Computed values

Within r2SCAN, the (1 1 1) facet of alpha-pentatantalum trisilicide in I4/mcm is found to have a surface energy σ of 2.52 J m⁻².
CuAu-ordered Ga<sub>0.5</sub>Al<sub>0.5</sub>As was studied in r2SCAN, where its E<sub>form</sub> equals -0.54 eV per atom.
SbAsTe<sub>3</sub> in C2/m was studied in r2SCAN, of the electrons alone, at long wavelengths, where its double refraction equals 2.134 and its refractive index equals 5.813.
Within HSE06, Mn<sub>7</sub>F<sub>16</sub> in R-3 is found to have a computed band-gap energy of 1.46 eV.
Sb<sub>3</sub>TeS<sub>2</sub> in P-3m1 was studied in r2SCAN+D4, where its net magnetic moment μ equals 0.00 Bohr magnetons per atom.
Within r2SCAN, the (111) surface of LiPrSb in P4/nmm is found to have a surface energy σ of 0.74 J m⁻².
Within r2SCAN+rVV10, MgCd<sub>2</sub>Te<sub>3</sub> in Cc is found to have a maximum acousto-optic figure of merit M<sub>2</sub> for longitudinal waves of 8.80 10⁻¹⁵ s³/kg, a max. Brillouin FOM (n⁷p²/ρv) of 25.0 10⁻⁹ m² s/kg, a pressure dependence of the mean index of refraction d⟨n⟩/dP of -2.54 10⁻³ per GPa and a max. stress optical coefficient (SOC) of 46.18 per TPa.
Within a fit to the RPA's screening (on r2SCAN's bands), Si<sub>3</sub>As<sub>4</sub> in I-42m is found to have a reciprocal screening length of 1.24 Å⁻¹.